Calculated properties

Compound & Case & Method & Remark & C_Q (e²qQ/h) of ⁶⁷Zn [MHz] \\
\hline
underdense amorphous InGaZnO$_4$ of density 5.53 g/cm³ & Zn atom (bonded to 4 O at 1.90 to 2.00 Å), defect-free quenched configuration #7 & HSE06 on r2SCAN geometries & such values missed their lab check; a learned potential made the glass & 24.4 \\